Simulation summary

At the r2SCAN+rVV10 shifted to the HSE06 gap level, As1 Br1 Ca4 Te2 (P2/m) shows a calculated optical absorption onset relative to E_g of 0.20 eV, a threshold energy for direct absorption of 10 per micrometer of 2.97 eV, an optical absorption coefficient for vertical transitions at a wavelength of 589 nm of 1.3 per μm and an ideal solar cell efficiency η (thickness L = 0.5 μm, direct absorption) of 22.1 %.
According to r2SCAN+rVV10 shifted to the HSE06 gap, Cd2 Cl7 K3 (I4/mmm) has a long-wavelength refractive index of 1.69, an electronic dielectric constant of 2.85, a refractive index n (λ = 589 nm) of 1.71, a zero-frequency electronic birefringence Δn(0) of 0.003, a birefringence (λ = 589 nm) of 0.003 and a constringence of 36.